Calculated properties

[r2SCAN meta-GGA] RuAl (space group Pm-3m, no. 221), free-standing (110) slab, 0.63 nm thick,, 3 atomic layers, with 7.9 N atoms/nm² adsorbed in an ordered layer on the top face: vertical distance of nitrogen above the slab's uppermost atom = 1.01 Å, shortest N–Al adsorbate–substrate distance = 1.88 Å, shortest N–Ru adsorbate–substrate distance = 1.93 Å
[r2SCAN meta-GGA] CuAl2 (space group I4/mcm, no. 140), free-standing (110) slab, 1.84 nm thick,, 17 atomic layers, both faces Al-terminated and cut 1.35 Å above the next Al layer, with 4.9 N atoms/nm² adsorbed in an ordered layer on the top face: vertical distance of nitrogen above the slab's uppermost atom = 0.15 Å, shortest N–Al adsorbate–substrate distance = 1.81 Å
[r2SCAN meta-GGA] NbAs (space group I4_1md, no. 109), free-standing (001) slab, 1.18 nm thick,, 8 atomic layers, unlike faces with the top one Nb-terminated, with 8.3 N atoms/nm² adsorbed in an ordered layer on the top face: vertical distance of nitrogen above the slab's uppermost atom = 0.97 Å, shortest N–Nb adsorbate–substrate distance = 1.99 Å
[r2SCAN meta-GGA] MoP (space group P-6m2), free-standing 0.84 nm thick (10-10) film, 6 atomic layers, unlike faces with the top one P-terminated, with 9.7 N atoms/nm² adsorbed in an ordered layer on the top face (remark: the adsorbed layer is unstable against desorbing as molecules): vertical distance of nitrogen above the slab's uppermost atom = 0.72 Å, shortest N–P adsorbate–substrate distance = 1.75 Å